Computed values

## rutile germanium dioxide, B interstitial (B_i), charge +3, no free-carrier scattering, 1e20 defects/cm³
PBEsol (partly with r2SCAN force constants) + T-matrix and Boltzmann transport results
remark: the same calculation in r2SCAN missed its lab check on dopants that give free carriers; the defect's scattering is probably a little low
lattice thermal conductivity at 300 K (perpendicular to c): 27.4 W/(m K)
lattice thermal conductivity at 300 K (along c): 43.0 W/(m K)

## 4H-silicon carbide, Cd replacing Si (CdSi), 4H polytype, hexagonal (h) Si site, charge +1, 3 unpaired electrons, no free-carrier scattering, 1e20 defects/cm³, averaged over directions
HSE06 (partly with r2SCAN force constants) + T-matrix and Boltzmann transport results
remark: the same calculation in r2SCAN missed its lab check on dopants that give free carriers; leaves out scattering by the defect's spin or reorientation; from a small supercell, whose images affect the defect strongly
lattice thermal conductivity at 300 K (with only the defect's mass change): 182 W/(m K)